{"formula": "CrIrAl2", "sg": "Fm-3m", "case": "(110) surface plane, t_film = 8.5 Å", "xc": "DFT-r2SCAN", "work function [eV]": 4.90}
{"formula": "AgCu2", "sg": "I4/mmm", "case": "(110) surface, 3.8 Å film", "xc": "vdW-DF-C09", "remark": "doubtful", "work function [eV]": 4.68}